Q: What does transition-state theory on rev-vdW-DF2//r2SCAN+rVV10 give for the etch step (*Si)(*SiH)2SiH + MeOH(g) → (*Si)(*SiH)2Si(OCH3) + H2(g) (MeOH replacing H) on (110)-oriented silicon in which every top surface atom carries one H atom (cell area 1.25 nm²) (remark: r2SCAN+rVV10 missed its lab check on barriers)?
A: The log10 of the rate of crossing the barrier in s⁻¹ (from the gas at 1 Torr, per free site, 25 °C) is -18.1, the log10 of the rate of crossing the barrier in s⁻¹ (from the gas at 1 Torr, per free site, 250 °C) is -9.5, the log10 of the rate of crossing the barrier in s⁻¹ (from the gas at 1 Torr, per free site, 600 °C) is -4.8, the log10 of the rate constant of crossing the barrier in s⁻¹ (from the adsorbed state, 25 °C) is -11.1 and the log10 of the rate constant of crossing the barrier in s⁻¹ (from the adsorbed state, 250 °C) is -1.4.